DFT results

crystal	case	functional	remark	molecular adsorption energy (negative if bound) [eV]
methyl-terminated amorphous SiO2 with residual OH (2.8 Si-CH3 and 1.4 OH per nm²), a model of SiOCH	butyl(dimethylamino)dimethylsilane adsorbed, 1.45 nm² cell	rev-vdW-DF2//r2SCAN+rVV10	not checked against measurements; one patch of a glass that a learned potential made; the slab may have a lower form	-1.02